DFT results

r²SCAN run on CuGe12Si16P3 (P1), Na_i defect finished: volume that one added Na atom takes up = 16.9 Å³
the study of adsorption in HSE06 (starting from r²SCAN+rVV10's structures) run on Bi2SeS2 (Pnma), (100) surface plane, slab: large finished: adsorption energy of CO by HSE06 = 0.03 eV
r²SCAN run on Fe2Al3Si (Fd-3m), (111) surface plane finished: work function = 4.44 eV
r²SCAN run on Ba2Cu3VS6 (C2/c), neutral Cu vacancy finished: change of the net moment by a vacancy = 0.00 μB
r²SCAN run on Nb6PdPt (Pm-3), (221) surface plane finished: work function = 3.92 eV
r²SCAN run on Ca7PbMo8O32 (I-4) finished: shear modulus = 38 GPa, Young's modulus = 100 GPa
r²SCAN run on MoGeSi (P4/nmm) finished: bulk modulus = 194 GPa
r²SCAN run on Zr27Ti26C54As (P-1) finished: magnetic moment = 0.00 μB per atom
r²SCAN run on Ca3GeO (Pnma) finished: density = 3.32 g/cm³, energy above competing phases = -21 meV/atom, cohesive energy = 4.34 eV/atom
r²SCAN run on MnAu2 (I4/mmm) finished: volume = 16.8 Å³ per atom
r²SCAN run on BaMn2O3 (Immm), V_O^0 defect finished: change of the net moment by a vacancy = 0.00 μB
HSE06 run on RbBaP (P4/nmm) finished: formation energy = -0.72 eV per atom